Calculated properties

We ran ωB97M-V//r2SCAN+rVV10 on the reaction In(C2H5)* + 2 F* → In vacancy + InF2(C2H5)(g) at a top In atom (originally bonded to 6 F) on InF3(01-12) facet (surface unit cell of 1.17 nm²) (remark: not checked against measurements; a state may be metastable) and found that its desorption energy of the etch product is 3.80 eV.

We ran r²SCAN on O in an interstitial site at the commensurate MoSi2(110)/TiN(111) interface, MoSi2 in its tetragonal form and TiN with N termination (0.71 nm² of interface per solute atom, surface cell ratio 4:9, relative rotation 0.1°, residual TiN strain 0.9% / 0.6%) (remark: not checked against measurements; an idealized interface, with no sites tried inside the TiN; the fracture surfaces are metastable) and found that its free-surface segregation energy from an interstitial site in bulk MoSi2 (negative if bound) (solute on the MoSi2 fracture surface) is -4.35 eV.

We ran r2SCAN+rVV10 on paired Sr_Hf and V_O at the 180° DW on (010) in o-Hf0.5Zr0.5O2 (Pca2_1) (tetragonal pattern maintained, in-register polar layers, cation planes alternating along the c axis, defect charge 0, sites (0, 0, 0) and (0.25, -0.25, 0.25) in nonpolar parent coordinates, O site with CN = 3, DW area per defect 53 Å²) (remark: the defect changes its form as the wall passes) and found that its shortest bond of Sr (at its best place at the wall) is 2.36 Å, its Bader charge of Sr (at its best place at the wall) is 1.60 e, its shortest bond of Sr (in its preferred domain) is 2.38 Å and its Bader charge of Sr (in its preferred domain) is 1.59 e.

We ran r²SCAN on an additional lithium atom in an a-C:H matrix with 36 atomic percent hydrogen (charge state q = +1, arithmetic mean over cells) (remark: the glass is a bond-switching model) and found that its Bader charge of Li (at the start of migration) is 0.90 e, its net spin moment (at the start of migration) is 0 μB, its distance from Li to its nearest atom (at the start of migration) is 2.12 Å and its strain energy of the glass (at the start of migration) is 0.06 eV.

We ran r2SCAN ΔSCF on r2SCAN+rVV10 geometries on a surface O atom (bonded to Si, and to Hf of the adsorbate; 0.1 Å below the adsorbate-free surface's top heavy atom) beside reacted Hf(OMe)4 (split into C3H9HfO3 (on O) and CH3O (on Si)) on amorphous SiO2 with 4.1 F per nm² (coverage 0.69 per nm²) (remark: its lab check passed, but had no case like this; one small patch, and a learned potential made the glass; the surface is metastable, as it has a lower form; other products may be lower) and found that its core-level O 1s binding energy (from the vacuum level of the adsorbate-free surface, calibrated to one measured line) is 537.06 eV, its core-level O 1s binding-energy shift (relative to the substrate's own line) is -1.74 eV, its initial-state part of the O 1s shift (relative to the substrate's own line) is -1.35 eV and its final-state (screening) part of the O 1s shift (relative to the substrate's own line) is -0.39 eV.

We ran r²SCAN on F on O's site in amorphous InGaZnO4 of low density (4.75 g/cm³) (remark: a learned potential made the glass; not checked against measurements) and found that its standard deviation over sites of the reaction energy of filling the O vacancy (from ½F2, charge 0 when empty and +1 when filled, Fermi level at the conduction band minimum) is 0.39 eV.

We ran r2SCAN+rVV10 on Ca-substituted m-phase Hf0.5Zr0.5O2 (P21/c) with a Ca cation fraction of 3.12% and a compensating O-vacancy fraction of 1.56% (-3% biaxial strain relative to the polar phase's (001) plane, lowest-energy orientation for this phase, one Zr16Hf15CaO63 SQS cell) (remark: not checked against measurements) and found that its shortest edge of the pseudocubic cell is 4.894 Å, its middle edge of the pseudocubic cell is 5.095 Å and its longest edge of the pseudocubic cell is 5.407 Å.

We ran rev-vdW-DF2 on CO(ad) → C(ad) + O(ad) on Rh(111) (CO precoverage: 6.0 nm⁻²) (1.01 nm² surface supercell) (remark: this method missed its lab check on clean surfaces' barriers) and found that its activation barrier from the adsorbed reactant is 2.94 eV, its reverse activation barrier from the separately adsorbed products is 1.59 eV, its energy of the transition state relative to the gas-phase reactant is 1.04 eV and its energy of the transition state less that on the clean surface, both relative to the gas is 0.34 eV.

We ran HSE06 ΔSCF on r2SCAN+rVV10 geometries on a C atom (bonded to O and S, and to Si of the surface) of intact adsorbed COS on clean Si(100)-p(2×2) surface with asymmetric dimers (adsorbed at an areal density of 0.85/nm²) (remark: not checked against measurements; partly dissociated, with a bond stretched by over 18%; less sure, as electrons probably drifted into a level that the hole pulls down) and found that its core-level C 1s binding-energy shift (relative to C bonded to O and S in gaseous COS) is -4.08 eV.

When the reaction Hf(NMe2)4 → HfC8H24N4(H)* (in which the surface's O-H bond parts, with what it took from the surface in brackets; Hf(NMe2)4 = tetrakis(dimethylamido)hafnium) at a full inhibitor layer of 2,2,6,6-tetramethyl-3,5-heptanedione (enol) (bound by Hthd + OH* → C11H19O2* + H2O; 1.7 per nm²) on amorphous HfO2 with 6.7 OH per nm² (1.19 nm² cell) is calculated with r2SCAN+rVV10 (remark: not checked against measurements; one patch of a glass that a learned potential made), the transition-state energy (relative to the separated reactants) is 0.94 eV, the activation barrier (from the adsorbed state) is 1.59 eV, the shift of the transition-state energy by the inhibitor (inhibited less uninhibited surface, each at its best site) is 3.39 eV and the reaction energy (from the separated reactants to the adsorbed products) is -0.58 eV.

We ran HSE06 on F-for-Se substitution in a freestanding 2H-phase MoSe2 monolayer (remark: such sites, shapes and spins missed their lab check) and found that its distance from the F atom to its nearest neighbour, Mo (charge -1) is 2.17 Å and its Bader charge of the F atom (charge -1) is -0.77 e.

When O loss from CH3C(O)2CHC(CH3)O* to give acac* + O* on Mo(110) (acac: acetylacetonate) is calculated with rev-vdW-DF2 (remark: this method missed its lab check), the activation barrier from the adsorbed reactant is 0.04 eV.

When V3B4 in Immm (averaged over orientations, single crystal with fully diffuse surfaces) is calculated with r2SCAN + a Boltzmann size-effect model (remark: not checked against measurements; its bulk resistivity comes from a calculation that missed its lab check), the thin-film resistivity at 295 K (5 nm thick) is 19.0 μΩ cm, the thin-film resistivity at 295 K (10 nm thick) is 14.6 μΩ cm, the thin-film resistivity at 295 K (20 nm thick) is 12.3 μΩ cm and the thin-film resistivity at 295 K (50 nm thick) is 10.9 μΩ cm.

We ran transition-state theory on r2SCAN+rVV10 on the reaction Ru(dmbd)(CO)3 → Ru(dmbd)(CO)2* + CO* (Ru(dmbd)(CO)3 = tricarbonyl(2,3-dimethylbutadiene)ruthenium) at a full inhibitor layer of aniline (bound by aniline → C6H6N* + ½ H2; 4.5 per nm²), less one molecule per cell, on clean (100) surface of TiN (supercell area 1.78 nm², p_gas = 10 Pa) (remark: not checked against measurements; with estimated vibrations) and found that its Arrhenius activation energy of the reaction from the adsorbed state (250 °C) is 1.23 eV, its log10 of the prefactor of the reaction from the adsorbed state in s⁻¹ (250 °C) is 13.1, its log10 of the rate constant of the reaction from the adsorbed state in s⁻¹ (250 °C) is 1.2 and its log10 of the forward rate per site in s⁻¹, ignoring the reverse reaction (250 °C) is -9.0.

We ran HSE06 on interstitial O in a non-crystalline In-Ga-Zn mixed oxide (In:Ga:Zn = 3:1:2 by moles of metal) (site that forms a peroxide in charge state 0, with one O bonded to Zn at 2.16 Å and In at 2.21 and 2.40 Å and the other to In at 2.12 and 2.25 Å, E_F at the CBM, referenced to ½O2) (remark: a learned potential made the glass; not checked against measurements, and a related check on crystals missed; a single hole may be bound too weakly; one site in one model; includes a lasting rearrangement of the glass) and found that its formation energy (charge -1) is 0.16 eV.

When O on P's site in zinc-blende InP in F-43m is calculated with r2SCAN+rVV10 with HSE06 band edges (remark: this method missed its lab check), the highest stable charge is 1 e and the lowest stable charge is -1 e.

We ran B2GP-PLYP-D3(BJ)//ωB97X-D3(BJ) on the gas-phase dissociation AlHMe2 → AlMe2 + H (remark: not checked against measurements) and found that its bond dissociation energy at 0 K is 3.54 eV.

When the gas-phase oxidative addition Ni(CO)3 + CH3OH → NiH(CH3O)(CO)3 is calculated with transition-state theory with Eckart tunneling on PBE0-D3(BJ)//ωB97X-D3(BJ) (remark: the same calculation in ωB97M-V missed its lab check on rates; a far lower saddle may exist; may be far slower at low pressure), the log10 of the rate constant in cm³ molecule⁻¹ s⁻¹ (100 °C, high-pressure limit) is -38.6, the log10 of the rate constant in cm³ molecule⁻¹ s⁻¹ (200 °C, high-pressure limit) is -33.3, the log10 of the rate constant in cm³ molecule⁻¹ s⁻¹ (300 °C, high-pressure limit) is -29.8 and the log10 of the rate constant in cm³ molecule⁻¹ s⁻¹ (400 °C, high-pressure limit) is -27.3.

We ran rev-vdW-DF2//r2SCAN+rVV10 on phenol adsorbed on bare α-Al2O3(0001) (adsorbed without dissociation, 0.73/nm²) and found that its adsorption energy (negative if bound) is -1.54 eV.

We ran transition-state theory on r2SCAN+rVV10 on tetrakis(dimethylamido)hafnium adsorbed on a full inhibitor layer of pyridine (bound by pyridine → pyridine*; 2.5 per nm²) on bare (0001) face of ruthenium (supercell area 1.57 nm², p_gas = 10 Pa) (remark: not checked against measurements; with estimated vibrations) and found that its log10 of the equilibrium fractional coverage by the intact molecule, ignoring reactions (250 °C) is -6.9.

When a C atom (in C2H5Zn; bonded to 3 H and C) of reacted ZnEt2 (split into C2H5Zn (on N and Si) and C2H5 (on Si)) on bare β-Si3N4(0001) (coverage 0.67 per nm²) is calculated with PBEsol ΔSCF on r2SCAN+rVV10 geometries (remark: not checked against measurements; the surface is metastable, as it has a lower form; other products may be lower), the core-level C 1s binding-energy shift (relative to C bonded to 3 H and C in gaseous ZnEt2) is -0.12 eV.

We ran binary-encounter-Bethe (BEB) theory on Hartree-Fock orbitals with an ωB97M-V threshold on gaseous TaCl5(C2H4) (name: pentachloro(ethylene)tantalum) (remark: not checked against measurements; Hartree-Fock's electronic state may differ from DFT's) and found that its total electron-impact ionization cross section at 100 eV is 22.5 Å², its total electron-impact ionization cross section at 200 eV is 17.7 Å², its total electron-impact ionization cross section at 500 eV is 10.3 Å² and its total electron-impact ionization cross section at 1000 eV is 6.19 Å².

When the Rh self-interstitial (Rh_i) in RhSi in Pnma (lowest-energy non-dumbbell interstitial found, in an open site) is calculated with PBEsol + dilute-defect thermodynamics with r2SCAN vibrations (remark: not checked against measurements), the log10 of the equilibrium concentration per lattice site at 400 °C (stoichiometric crystal) is -20.3, the log10 of the equilibrium concentration per lattice site at 400 °C (0.2 at.% excess Rh) is -11.3 and the log10 of the equilibrium concentration per lattice site at 400 °C (0.2 at.% excess Si) is -29.3.

We ran r2SCAN-D4/SMD//B3LYP-D4 on OH⁻-mediated Si–N bond scission in aqueous solution at a Si(OH)-NH vertex of the Si4(NH)6 cage (silicon nitride cluster model, H on the other vertices) (3 additional explicit H₂O, etchant at 1 mol L⁻¹, associative reaction path) (remark: this method missed its lab check) and found that its Gibbs energy of the reactant complex relative to the separated reactants (25 °C) is -17.4 kJ/mol, its Gibbs energy of the first transition state relative to the separated reactants (Si-O forms and H transfer, 25 °C) is 46.2 kJ/mol, its Gibbs energy of the intermediate relative to the separated reactants (adduct, 25 °C) is 17.6 kJ/mol, its Gibbs energy of the second transition state relative to the separated reactants (Si-N breaks and 2 H transfers, 25 °C) is 22.5 kJ/mol and its Gibbs energy of the product complex relative to the separated reactants (25 °C) is -109.6 kJ/mol.